Simulation summary

Task: estimate the DFT (r2SCAN) result for Ca2Fe2O5 (dicalcium ferrite) (Ima2, No. 46).
Answer: largest site-resolved magnetic moment 3.73 μB, μ_0M_s 0.00 T and min(E_non-FM) − EFM -302 meV per magnetic atom
Experiment gives Ca2Fe2O5 (Pnma) an ordered moment of 4.5 μB (for Fe, 4.2 K).